r2SCAN+rVV10 predicts that Ag(AsF₆)₂ (space group P1̄, no. 2) has a valence band edge splitting ΔEv between spin channels of 0.18 eV and an opposite-spin CBM relative to the overall CBM of 3.82 eV.

r2SCAN+U predicts that Zn₃Ni₅Fe₁₆O₃₂ (space group P1, no. 1) has a valence band edge splitting ΔEv between spin channels of 0.61 eV and an opposite-spin CBM relative to the overall CBM of 0.64 eV.

r2SCAN+U predicts that BaPuF₆ (space group R3̄m, no. 166) has a valence band edge splitting ΔEv between spin channels of 2.05 eV and an opposite-spin CBM relative to the overall CBM of 0.98 eV.

r2SCAN+U gives Ag₃FeF₇ (space group Cm, no. 8) a valence band edge splitting ΔEv between spin channels of 0.31 eV and an opposite-spin CBM relative to the overall CBM of 1.95 eV.

r2SCAN+rVV10 gives C₁₀H₈Cl₂CoN₂ (space group P1̄, no. 2) a valence band edge splitting ΔEv between spin channels of 0.47 eV and an opposite-spin CBM relative to the overall CBM of 0.14 eV.

r2SCAN+rVV10 predicts that C₁₇H₁₃CuN₃O₆ (space group C2, no. 5) has a valence band edge splitting ΔEv between spin channels of 0.08 eV and an opposite-spin CBM relative to the overall CBM of 0.93 eV.

r2SCAN+rVV10 gives Li₂Pb₂NpO₆ (space group P3̄, no. 147) a valence band edge splitting ΔEv between spin channels of 0.36 eV and an opposite-spin CBM relative to the overall CBM of 0.17 eV.

r2SCAN+U+rVV10 predicts that CuC2O4·3H2O (space group Pcca) has a valence band edge splitting ΔEv between spin channels of 0.31 eV and an opposite-spin CBM relative to the overall CBM of 1.50 eV.

r2SCAN+rVV10 predicts that Ra₂AgBr₆ (space group P2₁/c, no. 14) has a valence band edge splitting ΔEv between spin channels of 0.24 eV and an opposite-spin CBM relative to the overall CBM of 3.69 eV.

r2SCAN gives NiC2N4H2 (space group Pnnm) a valence band edge splitting ΔEv between spin channels of 0.47 eV and an opposite-spin CBM relative to the overall CBM of 1.75 eV.

r2SCAN+rVV10 gives Ba₂VSe₄ (space group P2₁/m, no. 11) a valence band edge splitting ΔEv between spin channels of 1.15 eV and an opposite-spin CBM relative to the overall CBM of 0.77 eV.

r2SCAN+rVV10 predicts that In2UBr4F2 (space group C2/m) has a valence band edge splitting ΔEv between spin channels of 0.77 eV and an opposite-spin CBM relative to the overall CBM of 0.50 eV.

r2SCAN+U gives FrMnF₄·2H₂O (space group C2/c, no. 15) a valence band edge splitting ΔEv between spin channels of 1.58 eV and an opposite-spin CBM relative to the overall CBM of 1.97 eV.

r2SCAN+U predicts that MgV₄O₁₀·4H₂O (space group P1̄, no. 2) has a valence band edge splitting ΔEv between spin channels of 1.98 eV and an opposite-spin CBM relative to the overall CBM of 0.12 eV.

r2SCAN+U+rVV10 predicts that CoSb₂S₂O₄F₁₂ (space group P1̄, no. 2) has a valence band edge splitting ΔEv between spin channels of 0.07 eV and an opposite-spin CBM relative to the overall CBM of 0.01 eV.

r2SCAN+U gives Ca2CrVO7 (space group Cm) a valence band edge splitting ΔEv between spin channels of 1.90 eV and an opposite-spin CBM relative to the overall CBM of 0.74 eV.

r2SCAN+U gives Hg₂NpBr₄ (space group P1̄, no. 2) a valence band edge splitting ΔEv between spin channels of 0.26 eV and an opposite-spin CBM relative to the overall CBM of 0.01 eV.

r2SCAN+U gives YCoB₅O₁₀ (space group P2₁/c, no. 14) a valence band edge splitting ΔEv between spin channels of 0.10 eV and an opposite-spin CBM relative to the overall CBM of 2.01 eV.

r2SCAN gives SrAg₂InF₈ (space group P1̄, no. 2) a valence band edge splitting ΔEv between spin channels of 0.52 eV and an opposite-spin CBM relative to the overall CBM of 2.64 eV.

r2SCAN+U+rVV10 gives CuSiF6·4H2O (space group P21/c) a valence band edge splitting ΔEv between spin channels of 0.12 eV and an opposite-spin CBM relative to the overall CBM of 2.79 eV.

r2SCAN+U gives Ce₃PuO₈ (space group R3̄m, no. 166) a valence band edge splitting ΔEv between spin channels of 0.85 eV and an opposite-spin CBM relative to the overall CBM of 0.03 eV.

r2SCAN+U gives Fr2NpO3 (space group Cmc21) a valence band edge splitting ΔEv between spin channels of 1.85 eV and an opposite-spin CBM relative to the overall CBM of 0.06 eV.

r2SCAN+U predicts that CaZnVF₆ (space group P3̄1c, no. 163) has a valence band edge splitting ΔEv between spin channels of 4.22 eV and an opposite-spin CBM relative to the overall CBM of 0.18 eV.

r2SCAN+rVV10 gives CsLiPuS₃ (space group P2₁/m, no. 11) a valence band edge splitting ΔEv between spin channels of 0.56 eV and an opposite-spin CBM relative to the overall CBM of 1.25 eV.